DFT results

(101) face of alpha-cristobalite SiO2 carrying 4.9 hydroxyls per square nanometre as single silanols, O atom (in C6H19HfInN3O2; bonded to Hf and In; accepting an H bond from O) of the adsorbed product of the step In-O-H* + Hf(NMe2)4 → In-O-Hf(NMe2)3* + HNMe2 (earlier: InMe3 binds at O-H and loses Me as CH4, then H2O replaces the grafted group's Me with OH, releasing CH4 (twice)), θ = 0.61 nm⁻² / r2SCAN ΔSCF on r2SCAN+rVV10 geometries (remark: its lab check passed, but had no case like this; the product may have lower forms) / O 1s core-electron binding energy (CEBE) from the adsorbate-free substrate's vacuum level on a scale anchored to one measured line 536.04 eV / XPS chemical shift of O 1s from the substrate component -1.93 eV / O 1s BE shift from the substrate line (initial-state part only) -0.52 eV / core-hole screening contribution to the O 1s BE shift relative to the substrate signal -1.41 eV
pristine (0001) facet of α-phase Al2O3, surface O atom (bonded to 3 Al, and to Nb of the adsorbate; 0.1 Å below the adsorbate-free surface's top heavy atom; O-Al 1.81 to 1.99 Å, O-adsorbate Nb 2.23 Å) beside reacted NbCl5 (split into Cl4Nb (on Al and O) and Cl (on Al)), θ = 0.73 nm⁻² / PBEsol ΔSCF on r2SCAN+rVV10 geometries (remark: its lab check passed, but had no case like this; other products may be lower) / O 1s core-electron binding energy (CEBE) from the adsorbate-free substrate's vacuum level on a scale anchored to one measured line 536.30 eV / XPS chemical shift of O 1s from the substrate component 0.83 eV